{"compound": "MgCd₂Hg₂Te₅ (magnesium cadmium mercury telluride)", "space_group": "Imm2", "system": "+4.5% biaxial strain in the (001) plane, other dimensions held", "method": "HSE06 hybrid DFT", "mean nearest-neighbour distance [angstrom]": 2.914, "minimum first-shell coordination distance d_min of Mg [angstrom]": 2.888, "distance from magnesium to the furthest atom in its first coordination sphere [angstrom]": 2.891}
{"compound": "NiAu₆ intermetallic", "space_group": "R3̄m", "method": "r2SCAN meta-GGA", "remark": "doubtful", "mean nearest-neighbour distance [angstrom]": 2.718, "c-axis lattice parameter [angstrom]": 19.57, "average distance from the Au site to its first coordination shell [angstrom]": 2.934}
{"compound": "Ba₂MnWO₆ (barium manganese tungstate)", "space_group": "C2/m", "system": "on the lattice of Sr2MnWO6", "method": "DFT (PBEsol)", "mean nearest-neighbour distance [angstrom]": 2.116, "mean Ba-site bond distance (CN = 8) [angstrom]": 2.811}
{"compound": "orthorhombic-I HfO2", "space_group": "Pbca", "system": "+3% shear strain between [001] and [010]", "method": "r2SCAN meta-GGA", "mean nearest-neighbour distance [angstrom]": 2.064, "minimum first-shell coordination distance d_min of Hf [angstrom]": 2.023, "distance from hafnium to the furthest atom in its first coordination sphere [angstrom]": 2.217}
{"compound": "SrSbVO₅", "space_group": "P1̄", "system": "-3% biaxial strain in the (100) plane, other dimensions held", "method": "HSE06 hybrid DFT", "mean nearest-neighbour distance [angstrom]": 1.871, "minimum first-shell coordination distance d_min of V [angstrom]": 1.655, "distance from vanadium to the furthest atom in its first coordination sphere [angstrom]": 1.741}
{"compound": "ZrPd2Sb", "space_group": "P63/mmc", "system": "on the lattice of ZrNi2Sb", "method": "r2SCAN meta-GGA", "mean nearest-neighbour distance [angstrom]": 2.595, "mean Pd-site bond distance (CN = 11) [angstrom]": 2.723}
{"compound": "Cd5Se4Te", "space_group": "I4/mmm", "system": "on the lattice of Sn5Se4Te", "method": "r2SCAN meta-GGA", "mean nearest-neighbour distance [angstrom]": 2.865, "mean Cd-site bond distance (CN = 6) [angstrom]": 3.047}
{"compound": "MgAl₂O₄ (magnesium aluminate)", "space_group": "Cmcm", "system": "+3.6% biaxial strain in the (001) plane, other dimensions held", "method": "r2SCAN meta-GGA", "mean nearest-neighbour distance [angstrom]": 1.931, "minimum first-shell coordination distance d_min of Al [angstrom]": 1.855, "distance from aluminum to the furthest atom in its first coordination sphere [angstrom]": 2.048}
{"compound": "ZrTiPt₁₀P₂ (zirconium titanium platinum phosphide)", "space_group": "I4/mmm", "system": "on the lattice of TiAlPt10P2", "method": "r2SCAN meta-GGA", "mean nearest-neighbour distance [angstrom]": 2.530, "mean Zr-site bond distance (CN = 12) [angstrom]": 2.802}
{"compound": "Al₂Hf₆PN", "space_group": "C2/m", "system": "on the lattice of Ti6Al2PN", "method": "r2SCAN meta-GGA", "mean nearest-neighbour distance [angstrom]": 2.309, "average distance from the Hf site to its first coordination shell [angstrom]": 2.236}
{"compound": "Ti₂Nb₂C₃ (titanium niobium carbide)", "space_group": "C2/m", "system": "on the lattice of W2Nb2C3", "method": "r2SCAN meta-GGA", "mean nearest-neighbour distance [angstrom]": 2.131, "mean Ti-site bond distance (CN = 5) [angstrom]": 2.163}
{"compound": "InGa3AsSb3", "space_group": "Pmm2", "system": "on the lattice of InAl3AsSb3", "method": "r2SCAN meta-GGA", "mean nearest-neighbour distance [angstrom]": 2.633, "mean Ga-site bond distance (CN = 4) [angstrom]": 2.622}
{"compound": "2H-copper aluminum oxide", "system": "+6.75% shear strain between [1-100] and [0001]", "method": "HSE06 hybrid DFT", "mean nearest-neighbour distance [angstrom]": 1.878, "minimum first-shell coordination distance d_min of Cu [angstrom]": 1.870, "distance from copper to the furthest atom in its first coordination sphere [angstrom]": 1.870}
{"compound": "Cd₂Sn₆TeSe₇", "space_group": "I4/mmm", "system": "on the lattice of Sn6Ge2TeSe7", "method": "r2SCAN meta-GGA", "mean nearest-neighbour distance [angstrom]": 2.930, "mean Cd-site bond distance (CN = 6) [angstrom]": 2.963}
{"compound": "TiSSe", "space_group": "I2₁2₁2₁", "system": "+2% uniaxial strain along [010], other dimensions held", "method": "DFT (PBEsol)", "mean nearest-neighbour distance [angstrom]": 2.303, "minimum first-shell coordination distance d_min of Ti [angstrom]": 2.261, "distance from titanium to the furthest atom in its first coordination sphere [angstrom]": 2.388}
{"compound": "Y₃Sc₂GaN₆ (yttrium scandium gallium nitride)", "space_group": "Pmm2", "system": "on the lattice of Y3Sc2InN6", "method": "HSE06 hybrid DFT", "mean nearest-neighbour distance [angstrom]": 2.308, "mean Ga-site bond distance (CN = 6) [angstrom]": 2.308}
{"compound": "chalcopyrite cadmium tin phosphide", "system": "+3.6% shear strain between [110] and [001]", "method": "HSE06 hybrid DFT", "mean nearest-neighbour distance [angstrom]": 2.523, "minimum first-shell coordination distance d_min of P [angstrom]": 2.502, "distance from phosphorus to the furthest atom in its first coordination sphere [angstrom]": 2.594}
{"compound": "RaMoF6", "space_group": "R-3m", "system": "+2% biaxial strain in the (11-20) plane, other dimensions held", "method": "r2SCAN meta-GGA", "mean nearest-neighbour distance [angstrom]": 2.079, "minimum first-shell coordination distance d_min of F [angstrom]": 1.947, "distance from fluorine to the furthest atom in its first coordination sphere [angstrom]": 1.981}
{"compound": "Pd8Li", "space_group": "I4/mmm", "system": "on the lattice of Pd8Cu", "method": "r2SCAN meta-GGA", "mean nearest-neighbour distance [angstrom]": 2.706, "mean Li-site bond distance (CN = 12) [angstrom]": 2.716}
{"compound": "AlAsO4", "space_group": "Cmcm", "system": "on the lattice of AlNbO4", "method": "HSE06 hybrid DFT", "mean nearest-neighbour distance [angstrom]": 1.738, "mean As-site bond distance (CN = 4) [angstrom]": 1.724}
{"compound": "PtNiSi₂ (platinum nickel silicide)", "space_group": "Pm", "system": "+1.6% biaxial strain in the (001) plane, other dimensions held", "method": "r2SCAN meta-GGA", "mean nearest-neighbour distance [angstrom]": 2.347, "minimum first-shell coordination distance d_min of Ni [angstrom]": 2.273, "distance from nickel to the furthest atom in its first coordination sphere [angstrom]": 2.846}
{"compound": "R-niobium pentoxide", "space_group": "C2/m", "system": "+2.4% uniaxial strain along [001], other dimensions held", "method": "HSE06 hybrid DFT", "mean nearest-neighbour distance [angstrom]": 1.839, "minimum first-shell coordination distance d_min of Nb [angstrom]": 1.749, "distance from niobium to the furthest atom in its first coordination sphere [angstrom]": 2.313}
{"compound": "Os₄Al intermetallic", "space_group": "I4/m", "system": "on the lattice of Fe4Al", "method": "DFT (PBEsol)", "mean nearest-neighbour distance [angstrom]": 2.419, "mean Os-site bond distance (CN = 12) [angstrom]": 2.537}
{"compound": "InGaCl₆ (indium gallium chloride)", "space_group": "C2", "system": "on the lattice of InAlCl6", "method": "HSE06+D3", "mean nearest-neighbour distance [angstrom]": 2.390, "mean Ga-site bond distance (CN = 6) [angstrom]": 2.372}
{"compound": "Ba₂CaRuSe₆ (barium calcium ruthenium selenide)", "space_group": "I4/m", "system": "+2.4% biaxial strain in the (001) plane, other dimensions held", "method": "r2SCAN meta-GGA", "mean nearest-neighbour distance [angstrom]": 2.763, "minimum first-shell coordination distance d_min of Ca [angstrom]": 2.913, "distance from calcium to the furthest atom in its first coordination sphere [angstrom]": 2.913}
{"compound": "Zr2SSe3", "system": "sheet", "method": "r2SCAN meta-GGA", "mean nearest-neighbour distance [angstrom]": 2.630, "vertical height h between the lowest and highest atoms [angstrom]": 3.164, "a-axis lattice constant [angstrom]": 3.781, "unit cell dimension b [angstrom]": 6.545, "mean Zr-site bond distance (CN = 6) [angstrom]": 2.666}
{"compound": "Zr₅Au₄Co intermetallic", "space_group": "P4/mmm", "system": "on the lattice of Zr5Rh4Co", "method": "DFT (PBEsol)", "mean nearest-neighbour distance [angstrom]": 2.779, "average distance from the Au site to its first coordination shell [angstrom]": 2.939}
{"compound": "ScCu₃P₂ (scandium copper phosphide)", "space_group": "P3̄m1", "system": "on the lattice of YCu3P2", "method": "r2SCAN meta-GGA", "mean nearest-neighbour distance [angstrom]": 2.453, "mean Sc-site bond distance (CN = 14) [angstrom]": 3.003}
{"compound": "Na6Si2O7", "space_group": "P2/c", "system": "+2% biaxial strain in the (001) plane, other dimensions held", "method": "r2SCAN meta-GGA", "mean nearest-neighbour distance [angstrom]": 1.891, "minimum first-shell coordination distance d_min of Na [angstrom]": 2.246, "distance from sodium to the furthest atom in its first coordination sphere [angstrom]": 2.517}
{"compound": "FeGe₂ (iron digermanide)", "space_group": "I4/mcm", "system": "+3% shear strain between [110] and [001]", "method": "DFT (PBEsol)", "mean nearest-neighbour distance [angstrom]": 2.478, "minimum first-shell coordination distance d_min of Ge [angstrom]": 2.483, "distance from germanium to the furthest atom in its first coordination sphere [angstrom]": 3.107}
{"compound": "1T-vanadium disulfide", "space_group": "P3̄m1", "system": "-1.5% biaxial strain in the (10-10) plane, other dimensions held", "method": "r2SCAN+D3(BJ)", "mean nearest-neighbour distance [angstrom]": 2.324, "minimum first-shell coordination distance d_min of V [angstrom]": 2.324, "distance from vanadium to the furthest atom in its first coordination sphere [angstrom]": 2.334}
{"compound": "FePtNi₄ intermetallic", "space_group": "C2/m", "system": "+3.6% shear strain between [001] and [010]", "method": "DFT (PBEsol)", "mean nearest-neighbour distance [angstrom]": 2.456, "minimum first-shell coordination distance d_min of Pt [angstrom]": 2.511, "distance from platinum to the furthest atom in its first coordination sphere [angstrom]": 2.581}